First-principles data

Hf5Rh2In4(120) surface [#55] by r2SCAN meta-GGA → γ_surf 1.6 J/m²
K3BS3 [#14] by HSE06 hybrid DFT → computed E_gap 3.8 eV
MoNi5Cu2 [#139] by r2SCAN meta-GGA → mass density 9.52 g cm⁻³, energy above the convex hull of competing phases 36 meV atom⁻¹, cohesive energy of the solid 4.58 eV/atom, electronic density of states at the Fermi level N(E_F) 0.95 per eV per atom
Zr2TlIn [#123], spin-orbit: if heavy by Eliashberg theory (on r2SCAN's linear response, with PBEsol's spin-orbit correction) → isotropic Migdal–Eliashberg critical temperature 0.0 K, anisotropic Eliashberg T_c (r2SCAN, with any spin-orbit correction) 0.2 K, dimensionless e-ph coupling constant 0.35, r2SCAN logarithmically averaged phonon energy ħω_log, with the spin-orbit coupling correction if any 13.3 meV, r2SCAN electronic specific heat coefficient γ, including any spin-orbit correction 7.45 mJ/(mol K²), electron–phonon coupling constant times mean square phonon energy (r2SCAN, including any spin–orbit correction) 86 meV²
zinc blende MgTe, temperature: 300 by Boltzmann equation in r2SCAN → orientation-averaged phonon thermal conductivity at 300 K from r²SCAN Boltzmann transport calculations 18.08 W m⁻¹ K⁻¹, κ_lat along the lowest-conductivity axis (T = 300 K, r²SCAN) 18.08 W m⁻¹ K⁻¹, r2SCAN Boltzmann-transport lattice thermal conductivity anisotropy (highest/lowest direction) at 300 K 1.00, mean relative spectral width of the phonon modes at 300 K from Boltzmann transport theory at the r²SCAN level 0.78 %, coherence fraction κ_C/(κ_P + κ_C) at 300 K from r2SCAN BTE calculations 0.64 %
MgSb2O4 [P42/mbc], temperature: 300 by DFT (PBEsol) → c-axis lattice thermal conductivity at 300 K (BTE, PBEsol) 3.07 W m⁻¹ K⁻¹
ordered Mg0.5Hg0.5Se0.5S0.5 [#156] by AMSET without the carriers' screening of phonons (r2SCAN's bands fitted to HSE06's, with spin-orbit coupling) → μ_p at 900 K from AMSET 5 cm2/V·s, maximum p-type power factor at 900 K from AMSET 7.8 μW/(cm K²), S (AMSET, p = 10¹⁹ cm⁻³, T = 900 K) 450 μV K⁻¹, peak p-type ZT at 900 K with an assumed lattice thermal conductivity 0.40, AMSET hole mobility along the second-best axis at 900 K 7 cm2/V·s, inverse hole lifetime due to polar phonons in the impurity-free crystal at 900 K 411.9 per ps
Sr6YAl(BO3)6 [#148] by r2SCAN meta-GGA → LTC in the direction of easiest heat flow at 300 K from the phonon Boltzmann equation at the r2SCAN level 2.57 W m⁻¹ K⁻¹